First-principles data

We ran RPBE//rev-vdW-DF2 on SiH3SiH2/C54-TiSi2(131) (Si/Ti-terminated, axis convention a < b < c) (remark: the same calculation in rev-vdW-DF2 missed its lab check; an adsorbate has partly split) and found that its formation energy (against SiH4(g) and H2(g)) is -0.94 eV.
When the reaction Si-O + H2 → Si-H + H-O of one molecule with one Si-O bond in amorphous silicon oxycarbide with 9% C and no H (modelled as Si42C10O64) (at one 1.67 Å bond picked for a low transition state, with the attacked Si bonded to 4 O, and the leaving O to 2 Si at an angle of 158° to the bond, at the transition state) is calculated with r2SCAN+rVV10 (remark: the glass is a bond-switching model), the imaginary wavenumber with the rest of the glass held still is 920 cm-1, the distance from the attacked Si to the leaving O is 2.04 Å, the distance from the attacked Si to the molecule's attacking H is 1.69 Å, the distance from the molecule's attacking H to the transferred H is 0.92 Å and the distance from the leaving O to the transferred H is 1.33 Å.
When an O atom (bonded to 3 Ga; 3.86 Å from the defect) at interstitial H (charge +1; as a hydroxyl; nearest metals Ga at 2.3 Å, Zn at 2.7 Å, In at 2.7 Å, Ga at 2.9 Å and In at 2.9 Å) in non-crystalline In–Ga–Zn oxide with [In]:[Ga]:[Zn] = 1:3:2 is calculated with DFT (r2SCAN) (remark: not checked against measurements; a learned potential made the glass; without the cell's charged background, about 0.2 eV higher per unit of positive charge; with the core hole its sign may differ), the initial-state O 1s binding-energy shift (relative to its element's mean in the defect-free film) is 0.76 eV and the initial-state O 1s binding-energy shift (relative to the same atom without the defect) is 0.25 eV.
We ran PBE0-D3(BJ)//ωB97X-D3(BJ) on the gas-phase bond fission of CH3CF2 yielding CH3CF + F (parent molecule: 1,1-difluoroethyl radical) (remark: not checked against measurements) and found that its bond dissociation energy at 0 K is 4.86 eV.
We ran r2SCAN+rVV10//rev-vdW-DF2 on the decomposition of chemisorbed or physisorbed CH2NH to surface-bound CHNH and H on Al/Co-terminated CoAl(110) (remark: the same calculation in rev-vdW-DF2 missed its lab check; the slab's lower magnetic state isn't used) and found that its activation barrier from the adsorbed reactant is 0.07 eV and its energy of the transition state relative to the gas-phase reactant is -2.30 eV.
When the band of the O-H stretch of hydrogen-bonded OH bonded to two Hf (2 modes per cell) at the reacting site before the step OH* + EtSH → SEt* + H2O on hydroxylated m-HfO2(-111) surface (OH coverage: 2.3 nm⁻² terminal, 2.3 nm⁻² bridging) (cell area 1.3 nm²) is calculated with r2SCAN+rVV10 (remark: such values missed their lab check in r2SCAN+rVV10), the harmonic wavenumber (intensity-weighted mean) is 3110 cm-1 and the harmonic wavenumber with D in place of H is 2269 cm-1.
When the gas-phase reaction Fe(CO)4(NH3) → Fe(CO)3(NH3) + CO is calculated with a collision-limit estimate on CCSD(T)//PBE0-D3(BJ) (remark: not checked against measurements; a ground state's spin is unsure; the program warned about an electronic state; a large T1 diagnostic), the log10 of an upper bound on the high-pressure rate constant in s⁻¹ (200 °C) is 4.8, the log10 of an upper bound on the high-pressure rate constant in s⁻¹ (300 °C) is 7.3 and the log10 of an upper bound on the high-pressure rate constant in s⁻¹ (400 °C) is 9.1.
When gaseous NiH2⁻ (doublet, anion of: nickel dihydride) is calculated with ωB97X-D3(BJ), the Ni-H distance (center to ligand) is 1.586 Å and the H-Ni-H angle is 180 degrees.
When antipolar Pbca-Hf0.5Zr0.5O2 with 3.12% of the host cations replaced by lead and 1.56% of the oxygen sites left vacant to compensate (cell and ions relaxed to zero stress, single Zr16Hf15PbO63 SQS cell) is calculated with r2SCAN+rVV10 (remark: not checked against measurements), the energy relative to the polar Pca21 phase is -12.6 meV per formula unit.
We ran hybrid DFT (HSE06) on a rhenium atom occupying an aluminum lattice site (Re_Al) in sapphire (alumina) (using elemental reference phases for the atomic chemical potentials) (remark: a hybrid suits this metal reservoir poorly; not checked against measurements) and found that its formation energy with Fermi level in mid gap is 7.01 eV, its most stable charge with Fermi level in mid gap is 1 e, its formation energy with Fermi level at valence band top (charge +4) is -0.68 eV, its formation energy with Fermi level at valence band top (charge +3) is -0.16 eV, its formation energy with Fermi level at valence band top (charge +2) is 1.00 eV and its formation energy with Fermi level at valence band top (charge +1) is 2.96 eV.
We ran ωB97M-V//ωB97X-D3(BJ) on an intermediate formed when CuCl undergoes gas-phase ligand exchange with AlH(CH3)2 to yield CuH and Al(CH3)2Cl (spin singlet, original and newly formed bonds coexisting) (remark: not checked against measurements) and found that its enthalpy at 298 K relative to the separated reactants is -182.7 kJ/mol.
We ran CCSD(T)//ωB97X-D3(BJ) on the gas-phase dissociative electron attachment e⁻ + AlMeF2 → AlF2 + CH3⁻ (remark: not checked against measurements) and found that its thermochemical threshold energy at 0 K is 3.57 eV.
When the reaction Ru(acac)2(CO)2* → Ru(acac)2(CO)* + CO* on Ru(0001) precovered with 1.9 acac per nm² (1.59 nm² cell, acac: acetylacetonate) is calculated with RPBE//rev-vdW-DF2 (remark: the saddle has no imaginary mode on a rigid slab; it binds differently on the clean surface), the energy of the transition state less that on the clean surface, both relative to the gas is 2.07 eV.
We ran HSE06 on r2SCAN geometries on an O atom (bonded to 3 In and 1 Ga; to 2 In and 1 Ga without the defect; 3.63 Å from the defect) at interstitial H (charge -1; as a hydroxyl; nearest metals Ga at 2.4 Å, In at 2.6 Å, In at 2.7 Å, In at 2.8 Å and In at 3.2 Å) in non-crystalline In–Ga–Zn oxide with [In]:[Ga]:[Zn] = 4:1:1 (remark: such values missed their lab check; a learned potential made the glass; metals trap two of the electrons, and in HSE06 such forms are almost never as stable as charge +1; includes a lasting rearrangement of the glass; the sign means little, as η is near 1) and found that its quadrupole coupling C_Q of ¹⁷O is -3.66 MHz.
We ran rev-vdW-DF2//r2SCAN+rVV10 on CF4 adsorbed on Cl-terminated Si(100)-(2×1) with one Cl per dimer atom (adsorbed without dissociation, 0.85/nm²) (remark: not checked against measurements) and found that its adsorption energy (negative if bound) is -0.11 eV.
We ran PBE0-D3(BJ)//ωB97X-D3(BJ) on the gas-phase ion-pair formation e⁻ + SnH → Sn⁺ + H⁻ + e⁻ (remark: not checked against measurements) and found that its thermochemical threshold energy at 0 K is 9.04 eV.
We ran LC-ωPBE-D3(BJ)/SMD//B3LYP-D4 on the aqueous cleavage of the Sn-O bond of Sn(CH3)(OH)2-OSn(OH)2CH3 (a cluster model of a tin-oxo resist) by oxalic acid (3 additional explicit waters, etchant concentration 1 mol/L, via initial coordination of the entering group to the metal) (remark: this method missed its lab check; includes the metal's uptake of water; the metal may hold too few waters; forms with a further bridge, which can be much lower, were left out) and found that its Gibbs energy of the fourth transition state relative to the separated reactants (Sn-O breaks, 25 °C) is -32.4 kJ/mol and its Gibbs energy of the product complex relative to the separated reactants (25 °C) is -50.0 kJ/mol.
We ran rev-vdW-DF2//r2SCAN+rVV10 on the reaction O-H* + Ru(tmm)(CO)3 → O-Ru(CO)3(tmm·H)* (Ru(tmm)(CO)3 = tricarbonyl(trimethylenemethane)ruthenium) at a full inhibitor layer of (dimethylamino)trimethylsilane (bound by SiMe3(NMe2) + H* → SiC3H9* + C2H7N; 2.7 per nm²), less one molecule per cell, on amorphous WO3 surface bearing 4.1 OH groups per square nanometer, a model of the native oxide on W metal (1.46 nm² supercell) (remark: not checked against measurements; one patch of a glass that a learned potential made) and found that its reaction energy (from the separated reactants to the adsorbed products) is 1.40 eV.
We ran r2SCAN+rVV10//rev-vdW-DF2 on the reaction CH3NCH* → CH2NCH* + H* on Ni/Si-terminated NiSi(010) (axes b < a < c) (remark: the same calculation in rev-vdW-DF2 missed its lab check) and found that its activation barrier from the adsorbed reactant is 0.71 eV.
We ran PBE0-D3(BJ)/SMD//B3LYP-D4 with 12 explicit outer waters on the aqueous half-reaction [Pd(OH)3(H2O)3]⁺ + 2 H⁺ + 2 e⁻ ⇌ [Pd(OH)(H2O)3]⁺ + 2 H2O (remark: the method's mean absolute error on like measurements is 0.19 V) and found that its standard reduction potential vs SHE is 1.56 V.
We ran transition-state theory on optB88-vdW//r2SCAN+rVV10 on (1-ethyl-1,4-cyclohexadiene)(ethylbenzene)ruthenium adsorbed on β-Si3N4(0001) surface terminated with 6.0 OH nm⁻² and 6.0 NH nm⁻² (A = 1.50 nm², P = 10 Pa) (remark: not checked against measurements; the slab has a lower form) and found that its log10 of the equilibrium fractional coverage by the intact molecule, ignoring reactions (250 °C) is -5.3.
We ran PBEsol on HSE06 geometries on a copper atom occupying an indium lattice site (Cu_In) in bixbyite indium oxide (charge -1, spin 1/2, on the In site with 6 O at a mean 2.19 Å, about C2 symmetry, nucleus: Cu with 4 O at 1.99 to 2.17 Å, part of the defect and with the most spin) (remark: not checked against measurements) and found that its quadrupole coupling eQVzz/h of ⁶³Cu is 60.1 MHz.
We ran DFT (r2SCAN) on an O vacancy in a stack of monoclinic HfO2(001) between TaN(001) electrodes (2.0 Å from the electrode's outer plane at interface 1, at a site bonded to 2 Hf + 1 Ta, 7.5×10¹³ per cm²) (remark: one site in one model; the defect moves or rebonds away from this site; not checked against measurements) and found that its formation energy at the electrode's Fermi level (against O2 molecules) is 4.99 eV, its scavenging energy to move this site's O into the electrode (negative if favourable) (between the electrode's inner atoms) is 2.68 eV, its scavenging energy to move this site's O into the electrode (negative if favourable) (in a vacancy of N that the electrode already has) is 2.27 eV and its energy to move this site's O to the nearer interface (negative if favourable) is -1.37 eV.
When indium phosphide is calculated with DFT (r2SCAN), the distance from P to In (the 4 nearest In) is 2.58 Å and the stretching force constant between P and In (the 4 nearest In) is 5.6 eV/Å².
When interstitial Ta in 4H-SiC (space group P63mc) (net spin 1 μB at charge 0 and 0 μB at charge -1) is calculated with HISS (remark: such values missed their lab check), the emission width at 0 K (hole capture at charge -1) is 0.41 eV.
When a platinum interstitial defect (Pt_i) in rhombohedral perovskite lanthanum aluminate (under the most favourable growth conditions for the dopant, Δμ_Pt = 0 eV relative to the elemental phase) is calculated with r2SCAN with HSE06 band edges (remark: not converged with the cell's size; a lower state may be missing; not checked against measurements), the formation energy with Fermi level at valence band top (charge +3) is 1.58 eV.
When the model's 78 C atoms bonded to four Si in the 4H-SiC in a stack of nitrided SiO2 on the (0001) and (000-1) faces of 4H-SiC is calculated with PBEsol on HSE06 geometries (remark: atoms' shifts narrowly missed their lab check; one small model of the interface), the mean initial-state C 1s binding-energy shift (relative to the mean line inside the 4H-SiC) is 0.01 eV, the lowest initial-state C 1s binding-energy shift (relative to the mean line inside the 4H-SiC) is -1.41 eV and the highest initial-state C 1s binding-energy shift (relative to the mean line inside the 4H-SiC) is 1.09 eV.
When one Ar atom in organosilica glass (SiCOH) with Si:CH3 = 3:2 (model composition Si27C18O45H54) (guest at the saddle point, in the migration bottleneck of one glass model, centred 1.71 Å from the nearest atom before gas insertion, tightest contact Ar to H 2.58 Å) is calculated with r2SCAN+rVV10 (remark: the glass is a bond-switching model), the Bader charge of Ar is 0.00 e, the largest displacement of an atom of the glass is 1.53 Å and the strain energy of the glass is 0.17 eV.
When the CsCl-type IrAl(110) / Si-terminated fluorite NiSi2(111) junction (listed from the bottom up, strained by up to 1.6%, each crystal's close-packed rows turned from the last one's by 9°) is calculated with PBEsol + Landauer transport (remark: the same calculation in r2SCAN missed its lab check on sharp joins of pure metals; an idealized interface), the specific resistance is 5.46 fΩ m², the mean electron reflection probability (incident from the lower IrAl) is 60.7 %, the mean electron reflection probability (incident from the upper NiSi2) is 78.7 % and the Landauer conductance per area is 0.1277 ×10¹⁵ S/m².
We ran ωB97M-V/SMD//B3LYP-D4 on the aqueous reaction Si(NH2)2F-NHSiH3 + F⁻ (Si–N cleavage, SiN_x cluster model) (explicit solvation by 2 further H2O, 1 mol dm⁻³ etchant, by an associative mechanism) (remark: this method missed its lab check) and found that its Gibbs energy of the third intermediate relative to the separated reactants (adduct, 25 °C) is 13.6 kJ/mol, its Gibbs energy of the fourth intermediate relative to the separated reactants (adduct, 25 °C) is 49.9 kJ/mol, its Gibbs energy of the fifth transition state relative to the separated reactants (Si-N breaks and H transfer, 25 °C) is 55.3 kJ/mol and its Gibbs energy of the product complex relative to the separated reactants (25 °C) is -25.6 kJ/mol.
We ran ωB97X-D3(BJ) on gaseous W(iPr)Cl5⁺ (doublet, rearranged, cation of: pentachloro(isopropyl)tungsten) and found that its zero-point energy is 2.790 eV.
When a 4-atom Re cluster on graphene (lowest heaped or upright form) is calculated with r2SCAN+rVV10, the shortest Re-Re distance within the cluster is 2.35 Å, the shortest distance to a surface C atom is 2.22 Å, the net Bader charge on the cluster is 1.43 e, the net Hirshfeld spin moment on the cluster is 2.2 μB and the adhesion energy against the free cluster frozen in this shape (positive if bound) is 3.90 eV.